| compound | symmetry | case | method | remark | result |
|---|---|---|---|---|---|
| AlCpCl2 adsorbed on Al/Ni-terminated NiAl(110) | - | - | rev-vdW-DF2 | - | minimum adsorbate–surface Al–Ni distance 2.31 angstrom; shortest Al_ads–Al_surf distance 3.02 angstrom; minimum adsorbate–surface Cl–Al distance 2.50 angstrom; d_max(C-C) within the adsorbate 1.46 angstrom; adsorbate Al–C bond length 2.04 angstrom; adsorbate Al–Cl bond length 2.30 angstrom |
| Sc at the (10-11)[1-210] symmetric tilt grain boundary in hcp Ru | - | one solute atom per 0.66 nm² | r2SCAN | only its sign was checked against measurements | ΔW_sep per solute atom (Rice-Wang), as-cleaved solute site, negative for embrittlement -0.90 eV; work of separation with solute minus that without, per area (solute not moved to another surface site after cleavage) -0.22 J/m² |
| α-cristobalite SiO2(101) with 4.9 single silanols per nm² | - | Hf atom (in C12H29HfN3; bonded to 3 N, and to 2 O of the surface) of the adsorbed product of the step O-Hf(NEt2)3* + H → O-Hf(NEt2)2(NEtCHMe)* + H2 (earlier: Hf(NEt2)4 binds at O-H and loses NEt2 as HNEt2), coverage 0.61 per nm² | r2SCAN+rVV10 | the product may have lower forms | distance from Hf to its nearest bonded N neighbour 2.02 angstrom; maximum Hf–N bond length 2.11 angstrom; shortest Hf–O_surf bond distance 1.99 angstrom; longest Hf–O bond length to the surface 2.43 angstrom; height above the topmost non-hydrogen atom of the adsorbate-free surface 1.3 angstrom |
| InGaZnO4 (amorphous, low density, 5.24 g/cm³) | - | In atom (with a share of the trapped electrons; neighbours O at 2.08, 2.12 and 2.15 Å; nearest metal In at 2.96 Å; 5.43 Å from the defect) at interstitial H (charge -1; as a hydroxyl; nearest metals Ga at 2.5 Å, In at 2.6 Å, Zn at 2.8 Å, In at 3.0 Å and In at 3.1 Å) | LAK ΔSCF on r2SCAN geometries | not checked against measurements; a learned potential made the glass; metals trap two of the electrons, and in HSE06 such forms are almost never as stable as charge +1; without the cell's charged background, about 0.2 eV higher per unit of positive charge | indium 3d core-level binding energy minus its mean value in the film without defects -0.56 eV |
| Al3Sc (scandium trialuminide) | Pm-3m, cubic | H(i) center | RPBE + defect scattering theory | not checked against measurements; another form has nearly the same energy | dilute-limit defect resistivity per at.% 2.20 μΩ cm per at.% |
| isolated Nb⁰–Bi⁰ atom pair | - | lowest state found, referenced to the free atoms | scalar-relativistic MP2 | not checked against measurements; lacks spin-orbit coupling, which matters here | interaction potential at an internuclear distance of 1.1 Å 197.1 eV; interaction potential at an internuclear distance of 1.2 Å 132.1 eV; interaction potential at an internuclear distance of 1.3 Å 89.42 eV; interaction potential at an internuclear distance of 1.4 Å 60.50 eV; interaction potential at an internuclear distance of 1.6 Å 26.56 eV; interaction potential at an internuclear distance of 1.8 Å 10.32 eV |
| SiI2N(CH3)2* → N(CH3)2* + SiI2* on the Si-terminated (10-11) surface of hexagonal MoSi2 | - | - | rev-vdW-DF2 | not checked against measurements; the surface itself rearranges | ΔEr (each adsorbed species calculated separately) -0.39 eV |
| dissociation of an isolated GeHF2Cl molecule into GeHFCl and F⁻ upon capture of a free electron | - | - | ωB97M-V//ωB97X-D3(BJ) | not checked against measurements | thermochemical onset at 0 K 2.00 eV |
| [1-10]-tilt symmetric (112) grain boundary in WSi2 (C11b structure) | - | - | PBEsol + SOC + Landauer transport | the same calculation in r2SCAN missed its lab check on pure metals' clean boundaries; sensitive to the cell, as the crystal has few channels | area-specific resistance 10.2 fΩ m²; average probability of electron reflection 61.1 %; Landauer G/A 0.05978 ×10¹⁵ S/m² |
| a vacancy on an inner site of N in free-standing monolayer WSi2N4 | - | - | rev-vdW-DF2 | - | stable charge state at midgap Fermi level 0.00 e |
| the aqueous cleavage of the Si-C bond of Si(OH)3-CH2SiH3 (a cluster model of SiC or SiCO) by HF | - | 2 further explicit waters, etchant at 1 mol/L, dissociative path | ωB97M-V/C-PCM//B3LYP-D4 | this method missed its lab check | ΔG of the reactant complex vs. separated reactants (25 °C) 24.6 kJ/mol; Gibbs energy of the first transition state relative to the separated reactants (Si-C breaks and 2 H transfers, 25 °C) 164.3 kJ/mol; Gibbs free energy of the intermediate (bond cleaved, nothing in its place) relative to the separated reactants at 25 °C 127.1 kJ/mol; relative Gibbs energy of TS2 at 25 °C (forming Si–F bond, 2 H transfers, separated reactants = 0) 148.8 kJ/mol; Gibbs energy ΔG of the post-reactive complex relative to the reactants at infinite separation (25 °C) -82.9 kJ/mol |
| Al(110) surface carrying 4.4 adsorbed iodine atoms per nm², with no termination before adsorption | - | reaction HI(g) → I(surface) + 1/2 H2(g), 0.90 nm² slab cell | RPBE//r2SCAN+rVV10 | r2SCAN+rVV10 missed its lab check | coverage-averaged reaction energy, 0 → this coverage -1.23 eV |